- AlH2(N(CH3)2)(ads) on Mo(110): r2SCAN+rVV10//rev-vdW-DF2 (remark: the same calculation in rev-vdW-DF2 missed its lab check on binding energies) G_ads (harmonic), 10 Pa, 200 °C -2.20 eV, G_ads (harmonic), 10 Pa, 300 °C -1.92 eV, G_ads (harmonic), 10 Pa, 400 °C -1.64 eV